First-principles data

| crystal | space group | functional | G-modulus [GPa] | Young's modulus of elasticity [GPa] |
|---|---|---|---|---|
| Ta2AsTe | P-6m2 | DFT-r2SCAN | 89 | 224 |